DFT results

r2SCAN gives an In1 Ru2 Ta1(110) slab (Fm3̄m, no. 225) (d_slab = 8.9 Å) an E_surf of 2.30 J/m².
r2SCAN predicts that substitutional barium on the strontium site (Ba_Sr) in In2 Ir1 Sr1 (Cmcm, no. 63) (sublattice concentration 1/8) has a lattice parameter a of 4.376 Å, a cell parameter along the b axis of 11.08 Å, a c lattice constant of 8.073 Å, an average distance from the dopant site to its 13 nearest neighbors of 3.500 Å and an atomic volume change ΔΩ/Ω0 of 0.995 %.
vdW-DF-cx predicts that a Ge1 Pd3(010) slab (Pnma, no. 62) (d_slab = 11.6 Å) (remark: doubtful: it includes the strain energy of another functional's geometry) has an E_surf of 1.99 J/m².
PET-OMat-S (machine-learned potential) gives a neutral vacancy on the tin sublattice (V_Sn) (site 3 of 4) in ordered Si₀.₅Ge₀.₁Sn₀.₄ (Imm2, no. 44) (30-atom cell, chemical potentials of the pure elements) an E_form of 2.78 eV.
HSE06 predicts that ordered In₀.₅Al₀.₅P₀.₂₅Sb₀.₂₅As₀.₅ (Cmm2, no. 35) has a ρ_calc of 4.627 g/cm³, an avg. NN distance rNN of 2.507 Å, a lattice parameter a of 8.389 Å, a cell parameter along the b axis of 8.421 Å, a c lattice constant of 5.956 Å and an average distance d_avg from As to the 4 nearest atoms of 2.565 Å.
HSE06 gives a two-dimensional crystal of F2 O6 P2 Zr1 a calculated largest gap near EF of 6.099 eV and a calculated occupied-unoccupied gap of 6.099 eV.
HSE06+D3 predicts that a two-dimensional crystal of Cl1 S1 Sc1 (Pmmn, no. 59) (2 ML) has an IP of 7.40 eV.
r2SCAN predicts that Ag1 Al2 Cu1 S4 (I4̄2m, no. 121) has a me* of 0.25 m_0.